{"compound": "Mg3NiO4", "space_group": "Pm-3m", "system": "neutral Ni vacancy", "method": "r²SCAN+U", "vacancy-induced change in total magnetic moment [Bohr magnetons]": 0.00}
{"compound": "AcTaO4 (actinium tantalum oxide)", "space_group": "Cmc21", "system": "neutral Vac_O center", "method": "r2SCAN", "vacancy-induced change in total magnetic moment [Bohr magnetons]": 0.00}
{"compound": "RbPt2S3 (rubidium platinum sulfide)", "space_group": "R-3m", "system": "neutral Vac_S center", "method": "HSE06", "vacancy-induced change in total magnetic moment [Bohr magnetons]": 0.00}
{"compound": "Mg3ZnS4 (magnesium zinc sulfide)", "space_group": "Pmn21", "system": "neutral Vac_Zn center", "method": "r2SCAN", "vacancy-induced change in total magnetic moment [Bohr magnetons]": 0.00}
{"compound": "thallium calcium bromide", "space_group": "Cmcm", "system": "neutral Vac_Ca center", "method": "r²SCAN+rVV10", "vacancy-induced change in total magnetic moment [Bohr magnetons]": 0.00}
{"compound": "Ac2Ga2Te (actinium gallium telluride)", "space_group": "R-3m", "system": "neutral Vac_Te center", "method": "r²SCAN+rVV10", "vacancy-induced change in total magnetic moment [Bohr magnetons]": 0.00}
{"compound": "Sc4SiTe3", "space_group": "P2/c", "system": "neutral Vac_Te center", "method": "r2SCAN", "vacancy-induced change in total magnetic moment [Bohr magnetons]": 0.00}
{"compound": "LiBaN (lithium barium nitride)", "space_group": "Pnma", "system": "neutral Vac_N center", "method": "r2SCAN", "vacancy-induced change in total magnetic moment [Bohr magnetons]": 0.00}
{"compound": "calcite-type aluminum orthoborate", "system": "neutral Vac_O center", "method": "r2SCAN", "vacancy-induced change in total magnetic moment [Bohr magnetons]": 0.00}
{"compound": "ScSb3Te6", "space_group": "P21/m", "system": "neutral Sb vacancy", "method": "r²SCAN+rVV10", "vacancy-induced change in total magnetic moment [Bohr magnetons]": 0.00}
{"compound": "Ba3Ru2IrO9 (barium ruthenium iridium oxide)", "space_group": "R-3m", "system": "neutral Vac_O center", "method": "r2SCAN", "vacancy-induced change in total magnetic moment [Bohr magnetons]": 0.16}
{"compound": "BaPbTi2O6 (barium lead titanium oxide)", "space_group": "Amm2", "system": "neutral Vac_O center", "method": "r2SCAN", "vacancy-induced change in total magnetic moment [Bohr magnetons]": 0.00}
{"compound": "orthorhombic zinc silicon nitride", "system": "neutral Vac_Zn center", "method": "r²SCAN+rVV10", "vacancy-induced change in total magnetic moment [Bohr magnetons]": 2}
{"compound": "Cs3Fe2F9 (cesium iron fluoride)", "space_group": "P63/mmc", "system": "neutral Vac_Fe center", "method": "r²SCAN+U", "vacancy-induced change in total magnetic moment [Bohr magnetons]": 8}
{"compound": "Ba2O9P2Te", "space_group": "P-1", "system": "neutral Vac_Ba center", "method": "r2SCAN", "vacancy-induced change in total magnetic moment [Bohr magnetons]": 0.00}
{"compound": "CdZr4N3 (cadmium zirconium nitride)", "space_group": "P63/mmc", "system": "neutral Vac_N center", "method": "r2SCAN", "vacancy-induced change in total magnetic moment [Bohr magnetons]": 0.00}
{"compound": "Ba5V5O14 (barium vanadium oxide)", "space_group": "P-3m1", "system": "neutral Va_O center", "method": "r2SCAN", "vacancy-induced change in total magnetic moment [Bohr magnetons]": 0.00}
{"compound": "thallium bismuth selenide", "space_group": "R-3m", "system": "neutral Vac_Se center", "method": "r²SCAN+rVV10", "vacancy-induced change in total magnetic moment [Bohr magnetons]": 0.00}
{"compound": "Zr3SiN", "space_group": "Cmcm", "system": "neutral N vacancy", "method": "r2SCAN", "vacancy-induced change in total magnetic moment [Bohr magnetons]": 0.00}
{"compound": "Cu2GeTe4Tl2", "space_group": "Ibam", "system": "neutral Vac_Cu center", "method": "r2SCAN", "vacancy-induced change in total magnetic moment [Bohr magnetons]": 0.00}
{"compound": "LiO6Si2Ti clinopyroxene", "space_group": "C2/c", "system": "neutral Vac_O center", "method": "r2SCAN", "vacancy-induced change in total magnetic moment [Bohr magnetons]": 0.00}
{"compound": "K3SnSe3 (potassium tin selenide)", "space_group": "P21/c", "system": "neutral Vac_Se center", "method": "r2SCAN", "vacancy-induced change in total magnetic moment [Bohr magnetons]": 0.00}
{"compound": "Ge5Te6", "space_group": "C2/m", "system": "neutral Vac_Te center", "method": "r2SCAN", "vacancy-induced change in total magnetic moment [Bohr magnetons]": 0.00}
{"compound": "CdI2-type zirconium ditelluride", "system": "neutral Vac_Zr center", "method": "r²SCAN+rVV10", "vacancy-induced change in total magnetic moment [Bohr magnetons]": 0.00}
{"compound": "LaNbN2", "space_group": "Pnma", "system": "neutral N vacancy", "method": "r2SCAN", "vacancy-induced change in total magnetic moment [Bohr magnetons]": 0.00}
{"compound": "AuInO2 (gold indium oxide)", "space_group": "P63/mmc", "system": "neutral Vac_O center", "method": "r2SCAN", "vacancy-induced change in total magnetic moment [Bohr magnetons]": 0.00}
{"compound": "GaAlSb2 (gallium aluminum antimonide)", "space_group": "R3m", "system": "neutral Vac_Ga center", "method": "PBEsol", "vacancy-induced change in total magnetic moment [Bohr magnetons]": 0.00}
{"compound": "wolframite-type ScTaO4", "space_group": "P2/c", "system": "neutral Ta vacancy", "method": "r2SCAN", "vacancy-induced change in total magnetic moment [Bohr magnetons]": 1}
{"compound": "ferrous pseudobrookite (iron dititanate)", "system": "neutral Vac_Ti center", "method": "r²SCAN+U", "vacancy-induced change in total magnetic moment [Bohr magnetons]": 0.00}
{"compound": "BiPd3O6", "space_group": "Cmmm", "system": "neutral O vacancy", "method": "r2SCAN", "vacancy-induced change in total magnetic moment [Bohr magnetons]": 0.00}
{"compound": "O8Si2V3", "space_group": "P21/c", "system": "neutral Va_O center", "method": "r2SCAN", "vacancy-induced change in total magnetic moment [Bohr magnetons]": 0.00}
{"compound": "CaPtSn", "space_group": "Pnma", "system": "neutral Sn vacancy", "method": "r2SCAN", "vacancy-induced change in total magnetic moment [Bohr magnetons]": 0.00}